{"compound": "orthorhombic TaRuAgCu", "space_group": "Pmmm", "method": "AM05", "volume per atom [Å^3/atom]": 14.6}
{"compound": "monoclinic ordered Ti2Si0.5Sn0.5", "space_group": "C2/m", "system": "on the lattice of Ti4AlSn", "method": "PBEsol", "ρ(300 K) [uOhm cm]": 50.6}
{"compound": "tetragonal Cd2ZnS2Te", "space_group": "I-4m2", "method": "PBEsol", "conduction-band effective mass [mₑ]": 0.09}
{"compound": "D022 VNi3", "method": "LAK", "Fermi-surface average of vF [10⁵ m/s]": 2.821}
{"compound": "orthorhombic Cd5MgS4Se2", "space_group": "Pmm2", "method": "r2SCAN", "cell length a [Å]": 4.192, "lattice parameter b [Å]": 12.59, "lattice parameter c [Å]": 5.918, "volumetric mass density [g/cc]": 4.639, "mean nearest-neighbour (NN) spacing [Å]": 2.537, "average nearest-neighbor distance around Se (CN = 4) [Å]": 2.621}
{"compound": "Sr2CuZnO4", "space_group": "P4/mmm", "method": "r2SCAN", "remark": "without LO-TO splitting", "highest-frequency Γ mode without LO–TO splitting [cm-1]": 764}
{"compound": "rhombohedral AlB3As4", "space_group": "R3m", "method": "LDA", "near-Fermi-level density of states (DOS, window half-width ≈ 0.2 eV) [states/eV per atom]": 0.088}
{"compound": "cubic MgHfAg2", "space_group": "Fm-3m", "method": "PET-OMAD-S (machine-learned potential)", "remark": "without LO-TO splitting", "highest-frequency Γ mode without LO–TO splitting [cm-1]": 236}
{"compound": "tetragonal V4PtZn", "space_group": "P4/mmm", "method": "LDA (VWN)", "calculated band gap Eg [eV]": 0.00}
{"compound": "tetragonal Nb2Co5Rh", "space_group": "I4/mmm", "method": "PET-OMat-S (machine-learned potential)", "volume per atom [Å^3/atom]": 12.6}
{"compound": "orthorhombic Ti2NbSb", "space_group": "Ama2", "method": "LAK", "calculated band gap Eg [eV]": 0.00}
{"compound": "BAs", "space_group": "R-3m", "system": "on the lattice of BP", "method": "GW (G0W0@PBEsol)", "calculated band gap Eg [eV]": 1.00, "lab value": "unstrained BAs (cubic, F-43m): band gap 1.81 eV"}